Computed values

| Compound | Symmetry | System | Method | Remark | Result |
|---|---|---|---|---|---|
| amorphous In-Ga-Zn oxide (In:Ga:Zn = 2:3:1) | - | O atom (neighbours Ga at 1.87 Å (which has 4 O), In at 2.10 Å (4 O), In at 2.25 Å (6 O); 3.1 Å from the defect) at an O vacancy holding one H (charge 0; as H on metal; the missing O was bonded to 2 In, 1 Ga and 1 Zn; nearest metals In at 1.9 Å, In at 2.0 Å, In at 2.6 Å, In at 2.8 Å and Ga at 3.4 Å) | HSE06 on r2SCAN geometries | not checked against measurements; a learned potential made the glass; this form is never the stable one in HSE06 | oxygen-17 isotropic hyperfine coupling (HFC) -75.0 MHz; smallest-magnitude principal value of the ¹⁷O hyperfine tensor -58.0 MHz; ¹⁷O HFC tensor principal value of intermediate magnitude -58.0 MHz; ¹⁷O hyperfine coupling Azz (largest-magnitude principal value) -107 MHz |
| a-InGaZnO4 cooled at a rate of 3 × 10¹² K/s | - | O atom (bonded to 1 In, 1 Ga and 1 Zn at 1.79 to 2.15 Å), melt-quench model no. 5, without defects | HSE06 on r2SCAN geometries | such values missed their lab check; a learned potential made the glass | C_Q(¹⁷O) 5.71 MHz |
| Si(111), with one H on each top Si atom, after adsorbing 5.2 HF per nm² | - | removal of one surface atom as SiF2(g), 1.15 nm² cell | RPBE//r2SCAN+rVV10 | not checked against measurements; a rebuilt layer, which a real surface needn't reach; an upper bound | energy required for removal at the least strongly held site found, any ligands being taken from the surface 0.69 eV |
| acetylacetone (enol) adsorbed on 4H-SiC(0001), with one OH on each top Si atom | - | coverage 1.02 × 10¹⁴ cm⁻², molecular state | HSE06-D3//r2SCAN+rVV10 | not checked against measurements; an idealized termination | Ead (negative values indicate attraction to the surface) -0.60 eV |
| CHNCHC on the Co/Si-terminated (100) surface of CoSi | - | - | rev-vdW-DF2 | - | net Bader charge of the adsorbate -2.38 e; change in work function due to adsorption of one adsorbate per 1.17 nm² -0.15 eV; highest adsorbate normal-mode frequency (harmonic approximation) 3031 cm-1 |
| (001)Si/SiO2 structure (model no. 2) | - | Si atom (bonded to 2 O at 1.59 to 1.61 Å, 1 F at 1.61 Å and 1 Si at 2.38 Å; bonded to the added F; 0.6 Å into the Si from the interface) at a regular Si-Si bond with added 2 F (charge 0; 1.1 Å into the Si from the interface) in a stack | r2SCAN ΔSCF on HSE06 geometries | atoms' shifts narrowly missed their lab check; one small model of the interface; the frozen core made Si's shifts 12% too large in test molecules | ΔBE(Si 2p) vs. the interior mean of defect-free Si 2.76 eV |
| aqueous conversion of [Ta(C3H2O4)(C3H3O4)(OH)2(H2O)] (distorted octahedral, singlet, ligand bound by 3 carboxyl O, protonated at carboxyl O) to [Ta(C3H2O4)(C3H3O4)(OH)2] (octahedral, singlet, ligand bound by 4 carboxyl O, protonated at carboxyl O) | - | balanced by liquid water; ligand, in any protonation state: malonate | LC-ωPBE-D3(BJ)/SMD//B3LYP-D4 with no outer waters | not checked against measurements | standard-state Gibbs free energy change (25 °C) -19.0 kJ mol⁻¹ |
| coincidence interface of Si-terminated CoSi2(111) with Al-terminated α-Al2O3(0001) | - | 7:4 surface unit cells, twist angle 19.1°, in-plane strain in Al2O3 of 4.5% and 4.5% | r2SCAN meta-GGA | this method missed its lab check; an idealized interface; the partner is strained, as a thick film wouldn't be | thermodynamic work of adhesion 0.72 J/m² |
| non-resonant production of the Rh⁺/I⁻ ion pair by electron impact on gaseous RhI | - | - | PBE0-D3(BJ)//ωB97X-D3(BJ) | not checked against measurements; an atom's spin-orbit lowering may be too small | thermodynamic threshold energy at 0 K 7.22 eV |
| conversion of surface-bound cyclo[CCHCHCH(O)CHCH] to cyclo[CCCHCH(O)CHCH] by O adatoms, with OH* as co-product, on Ru(10-15) | - | - | harmonic transition-state theory on RPBE//rev-vdW-DF2 | - | lg(kf/s⁻¹) at 200 °C, site-normalised, unit coverages -3.6; lg(kf/s⁻¹) at 300 °C, site-normalised, unit coverages -0.6; lg(kf/s⁻¹) at 400 °C, site-normalised, unit coverages 1.5; base-10 logarithm of the per-site reverse rate constant in s⁻¹ at 300 °C and unit coverages 2.3 |
| gas-phase dissociation Si(NMe2)3(OMe)⁺ → Si(NMe2)2(OMe)⁺ + NMe2 | - | - | ωB97M-V//ωB97X-D3(BJ) | not checked against measurements | dissociation energy at 0 K 2.25 eV |
| isolated neutral Sc–Zn atom pair | - | lowest-lying state found, measured from the free-atom dissociation limit | scalar-relativistic ωB97M-V | not checked against measurements | interaction energy at a separation of 1.8 Å 4.681 eV; interaction energy at a separation of 2 Å 2.463 eV; interaction energy at a separation of 2.2 Å 1.363 eV; interaction energy at a separation of 2.4 Å 0.833 eV; interaction energy at a separation of 2.6 Å 0.398 eV |
| β-Si3N4 | P63/m | Mg on Si's site next to a vacancy of N, charge -2, spin 1/2, on the N site with 3 Si at a mean 1.73 Å, about Cs symmetry, nucleus: N with 2 Si at 1.66 Å and 1 Mg at 2.00 Å, 3.05 Å from the atom with the most spin | DD-PBE0 on HSE06 geometries | - | ¹⁴N Fermi contact hyperfine constant 6.81 MHz; dipolar hyperfine coupling T of ¹⁴N (A∥ = A_iso + 2T) 0.74 MHz; atomic spin population (Voronoi partitioning) 0.018 electrons |
| elemental tantalum | Im-3m | exchange of a solute Pd atom with a neighboring Ta vacancy, d = 2.86 Å, Δ(x, y, z) = (0.5, 0.5, 0.5) in fractional coordinates | LAK + a wind-force scattering model | the same calculation in r2SCAN missed its lab check; its sign is often wrong in transition metals | electron-wind coefficient K = Z*_wind ρ for current along the jump (negative for a push along the electron flow) 21 micro-ohm cm |
| hydroxylated monoclinic ZrO2(-111) facet bearing 4.5 bridging OH groups per square nanometer | - | MoCl5 adsorbed on a full inhibitor layer of acetylacetone (enol) (bound by Hacac + OH* → C5H7O2* + H2O; 3.0 per nm²), less one molecule per cell,, 1.33 nm² periodic slab model | rev-vdW-DF2//r2SCAN+rVV10 | not checked against measurements; the reference layer relaxed to a lower form | molecular adsorption energy (negative if bound) -0.66 eV |
| gas-phase reaction MgMeCl → MgCl + Me | - | - | a collision-limit estimate on PBE0-D3(BJ) | not checked against measurements | log10 of the upper limit to the high-pressure-limit rate constant (s⁻¹) at 200 °C -10.7; log10 of the upper limit to the high-pressure-limit rate constant (s⁻¹) at 300 °C -5.8; log10 of the upper limit to the high-pressure-limit rate constant (s⁻¹) at 400 °C -2.3 |